crystal  space group  method  B0 [GPa]
Li2BeB4C4  P21/m  r2SCAN+rVV10  176
CaAl2O4  P63  r²SCAN  85
Sr₃Lu₄O₉  R3  r²SCAN  125
Ti₄Co₇Si₄  P4₂/nmc  r²SCAN  208
Li₃Ti₃W₅Os₅Ir₃Si₈  Amm2  r²SCAN  223
normal spinel magnesium indium sulfide  -  r2SCAN+rVV10  75
TaGaSb  P4/nmm  GGA-PBEsol  138
Ti₄W₈Au₃  I4/mmm  GGA-PBEsol  233
TlHf9TaO21  P-1  r²SCAN  140
BiZr8Te15  Pm  r²SCAN  21
Fe₆GeSb₃  P6₃/m  r²SCAN  74
Nb₃WCrSiB₂  Fmm2  r²SCAN  259
Bi2MgCdZnBr12  P312  r²SCAN  11
HfTa2O3(PO4)2F2  Pc  r2SCAN+rVV10  49
Lu₂Hf₂ZrC₂N₃  I4/mmm  r²SCAN  224
Nd₂YMgO₅Cl  P2₁/c  r2SCAN+rVV10  100